K4MnF6 [R-3c]; r2SCAN+U; μ_0M_s: 0.31 T
RaSr2Se3 [P-3m1]; r2SCAN+rVV10; nearest-neighbour Sr–Se distance: 3.15 angstrom; nearest-neighbour Ra–Se distance: 3.34 angstrom
BiAl(BO3)2 [C2]; DFT-r2SCAN; single-crystal elastic constant C46: -3.6 GPa
KV2(PO4)3 [Cc]; r2SCAN+U; μ_0M_s: 0.10 T
RbTiI3 [P1]; r2SCAN+U+rVV10; logarithmic volume derivative of the magnetic moment: 0.12; bulk modulus under hydrostatic loading: 14.8 GPa
BaSr2(PO4)2 [R-3m]; DFT-r2SCAN; cell volume per atom: 13.3 Å³ per atom
Co2Ni3Cu [P-3m1]; DFT-r2SCAN; total magnetic moment per atom: 0.95 μB/atom
Ca5Se4S [Immm]; DFT-HSE06; calculated band gap Eg: 2.99 eV